First-principles data

| Formula | Case | Theory | Remark | Minimum internuclear distance at a collision energy of 1 eV [Å] | Minimum internuclear distance at a collision energy of 3 eV [Å] | Minimum internuclear distance at a collision energy of 10 eV [Å] | Minimum internuclear distance at a collision energy of 30 eV [Å] | Minimum internuclear distance at a collision energy of 100 eV [Å] |
|---|---|---|---|---|---|---|---|---|
| two-atom system of uncharged Re and Tl in free space | lowest-energy state found, zero impact parameter, as a function of c.m. collision energy | scalar-relativistic PBE0 | not checked against measurements; lacks spin-orbit coupling, which matters here | 2.210 | 2.062 | 1.836 | 1.585 | 1.287 |